Computed values

r2SCAN run on P on the Si sublattice at the (113) twin in C54 TiSi₂, solute density 2.79 per nm², axis labels chosen so that a < b < c finished: minimum P-Ti distance = 2.40 angstrom, minimum P-Si distance = 2.43 angstrom, QTAIM (Bader) atomic charge of the P solute = -1.46 e, solute-induced expansion normal to the boundary (relative to the clean boundary) = 0.00 angstrom